Calculated properties

| crystal | space group | case | functional | result |
|---|---|---|---|---|
| La₃Ti₄O₁₂ | Pmma, #51 | non-spin-polarized | r2SCAN | density 5.62 g/cm3; atomization energy per atom 6.98 eV/atom; electronic DOS g(EF) 0.186 per eV per atom |
| RbAsS₃ | Immm, #71 | - | r2SCAN+rVV10 | density 3.05 g/cm3; ΔE vs. competing phases 55 meV atom⁻¹; atomization energy per atom 3.20 eV/atom |